First-principles data

intermetallic RuNiCuAl2(100) in I4mm, tetragonal, 7.4 Å film
functional: SevenNet-0 (machine-learned potential)
surface energy σ: 2.06 J/m²

Ir2CuO6 in P42/mnm, (100) surface, 6.7 Å film
functional: DFT (PBEsol)
surface energy σ: 1.65 J/m²

YInSe2 (yttrium indium selenide) in R3m, rhombohedral, (11-20) slab, 8.1 Å film
functional: DFT-LDA
remark: doubtful: it includes the strain energy of another functional's geometry
surface energy σ: 0.63 J/m²

Si2CGe in Fmm2, (110) surface, 4.9 Å film
functional: PET-OMat-S (machine-learned potential)
surface energy σ: 1.11 J/m²

intermetallic Au5Ag(10-10) in P-62m, hexagonal, 17.2 Å film
functional: r2SCAN+SOC
remark: doubtful: it includes the strain energy of another functional's geometry
surface energy σ: 1.12 J/m²

intermetallic Ni2AuCu(110) in P4mm, tetragonal, 3.8 Å film
functional: HSE06 hybrid DFT
remark: doubtful: it includes the strain energy of another functional's geometry
surface energy σ: 1.05 J/m²

intermetallic VCr2Pt8(001) in Immm, orthorhombic, 17.3 Å film
functional: DFT (PBEsol)
surface energy σ: 2.32 J/m²

Na2HgF4 (sodium mercury fluoride) in C2/m, monoclinic, (001) slab, 10.2 Å film
functional: SevenNet-0 (machine-learned potential)
surface energy σ: 0.25 J/m²

intermetallic Sc5Au4In(110) in P4/mmm, tetragonal, 9.5 Å film
functional: DFT (PBEsol)
surface energy σ: 1.23 J/m²

intermetallic Nb2WMo8(001) in C2/m, monoclinic, 6.8 Å film
functional: r2SCAN+rVV10
surface energy σ: 3.66 J/m²

intermetallic Mo2CoNi(100) in I4/mmm, tetragonal, 3.7 Å film
functional: DFT-LDA
remark: doubtful: it includes the strain energy of another functional's geometry
surface energy σ: 2.87 J/m²

Hg3Zn2Te5 in Imm2, (010) surface, 11.2 Å film
functional: r2SCAN+D3(BJ)
surface energy σ: 0.28 J/m²